At the rev-vdW-DF2 level, the surface reaction CH3NCO_ads → CH3N_ads + CO_ads over Ru(10-11) shows a transition-state N–C bond length for the bond being broken of 1.82 Å, a magnitude of the TS imaginary frequency with the slab atoms held fixed of 488 cm⁻¹, a Q_ads^TS (Bader, net) of -0.68 e and a ZPE correction to the forward barrier of -0.05 eV.